formula; space group; case; method; remark; result
NbB2; P6/mmm; Li on Nb's site; r2SCAN; "not checked against measurements; the ideal crystal is unstable in this method"; solution energy (against bulk Li and bulk Nb) 0.10 eV
interstitially incorporated Co in amorphous LaAlO3; -; charge +1, Fermi level at mid-gap, mean over cells' lowest sites; DD-PBE0 on r²SCAN geometries; "not checked against measurements; a learned potential made the glass"; solution energy (against a free Co atom) -2.64 eV
WN; Pm-3m; Sn on W's site; optB86b-vdW on r²SCAN geometries; not checked against measurements; solution energy (against bulk Sn and bulk W) 4.18 eV
Si2 Ta1; P6222, No. 180; In_Si; PBEsol on r²SCAN geometries; not checked against measurements; solution energy (against bulk In and bulk Si) 2.00 eV
Al1 Os1; Pm-3m, No. 221; P bound to the Os vacancy, P next to 7 Os and 4 Al, one Al atom moved from its own site to a site of Os, including the vacancy's formation, P taken from P2 gas, removed Os referred to the pure element; r2SCAN; not checked against measurements; "solution energy (without zero-point energy) -0.59 eV; solution energy (with zero-point energy) -0.56 eV"
Ir1 O2; P42/mnm, No. 136; Os_Ir; RPBE on r²SCAN geometries; not checked against measurements; solution energy (against bulk Os and bulk Ir) -0.52 eV
an extra Al atom in amorphous La2Hf2O7; -; charge +3, Fermi level at mid-gap, mean over cells' lowest sites; DD-PBE0 on r²SCAN geometries; "not checked against measurements; a learned potential made the glass"; solution energy (against a free Al atom) -7.37 eV
amorphous SiOCN with 11% H and one added Sn atom; -; charge 0, mean over cells' lowest sites; r²SCAN+rVV10 on r²SCAN geometries; "not checked against measurements; the glass is a bond-switching model"; "solution energy (against bulk Sn) 1.12 eV; solution energy (against a free Sn atom) -2.27 eV"